crystal	symmetry	functional	electron effective mass [m0]
LiTlSe2	I-42d	r2SCAN+rVV10	0.23
C8H14ClGaN6S2	P-1	r2SCAN+rVV10	4.10
PbVTeO6	P-31c	r²SCAN	5.50
Rb2SeBr4	I4/mmm	r2SCAN+rVV10	0.68
CsPbPO4	Pnma	r²SCAN	1.10
Cs2Cu2CdBr6	C2/m	r2SCAN+rVV10	0.25
LaAuTe2	Pm	r2SCAN+rVV10	0.48
Rb2LiCrO4	Fddd	r2SCAN+U	16.00
Na6CoS4	P63mc	r²SCAN	6.10
SnP2H8Br6	Fm-3m	r2SCAN+rVV10	0.39
CuTaPS5	P-1	r2SCAN+rVV10	1.40
Sr2GaAlS5	Cmc21	r²SCAN	0.44
Tb7PtI12	R-3	r2SCAN+rVV10	0.86
CsTaPS6	P21/c	r2SCAN+rVV10	11.00
rocksalt lithium fluoride	-	r²SCAN	0.90
K2Li2ZrO4	C2/m	r²SCAN	1.20
Tl2YPuS4	P2/m	r2SCAN+rVV10	7.90
K4ZnBi2	C2221	r2SCAN+rVV10	0.18
CuAuS4	P21/m	r²SCAN	0.71
BaCeCuSe2S	Cmcm	r2SCAN+rVV10	0.61
Sr2Zn2O2TeS	P3m1	r²SCAN	0.30
BaCu2GeSe4	P3121	r2SCAN+rVV10	0.15
RbCuIn2Br8	R-3	r2SCAN+rVV10	0.40
C18H28CuN6O10	P-1	r2SCAN+rVV10	11.00